Computed values

- Ca₂RhAl₃ in R3̄m: r²SCAN+SOC average volume per atom 19.6 Å³ per atom
- Kr in P6₃/mmc, at p = 1 GPa: vdW-DF3-opt1 (remark: without LO-TO splitting) highest-frequency Γ mode without LO–TO splitting 83 cm-1
- zincblende BeS in F4̄3m, (111) in-plane biaxial strain of -1.5%, no out-of-plane cell relaxation: GW (G0W0@r²SCAN) calculated band gap 4.58 eV [experiment: unstrained BeS (F-43m): band gap = 5.5 eV]
- WSn2 in I4/mcm: PET-OMAD-S (machine-learned potential) isotropic shear modulus μ (Hill approximation) 73.58 GPa, aggregate Young's modulus Y (VRH) 186.0 GPa, C11 227.6 GPa, C12 67.69 GPa, C13 78.34 GPa, C33 285.1 GPa
- LaPtZn in P6₃/mmc: r²SCAN lowest q = 0 optical phonon frequency ν_opt (minus sign if imaginary) 58.81 cm-1
- Ca5OSe4 in I-4m2: r²SCAN+D3(BJ) average volume per atom 29.2 Å³ per atom
- Sr2PtAl in R3m, +2% uniaxial strain along [11-20], other dimensions held: r²SCAN+SOC calculated band gap 0.00 eV
- Cd4SnS5 in I4/mmm, on the lattice of Pb4SnS5: r²SCAN average distance from each atom to its closest neighbor 2.768 Å, ⟨d_NN⟩ (Cd site, 6-fold coordination) 2.947 Å